Calculated properties

BaSr8La3O12(100) slab (P4/mmm); r2SCAN; E_surf: 0.52 J m⁻²
Co4Ga2O9 (P-3c1), (10-14) surface, no spin; r2SCAN; E_surf: 2.25 J m⁻²
Y7Ta3O18 (P-1); r²SCANh; net magnetic moment μ: 0.00 μB per atom
GeMoO4 (Cmmm); r2SCAN; largest site-resolved magnetic moment: 0.51 μ_B; saturation magnetisation μ_0M_s: 0.00 T; ferromagnetic stabilization energy relative to the lowest competing magnetic order: -217 meV per magnetic atom